Within HSE06, Ga2Ti6N (P-3m1) is found to have a calculated E_gap of 0.0 eV.

Within HSE06, ordered In0.25Ga0.75Sb (P-43m) is found to have a calculated E_gap of 0.4 eV. Experimentally, In0.25Ga0.75Sb (alloy, F-43m) has a band gap of 0.5 eV (polycrystal, 300 K, electrical and optical).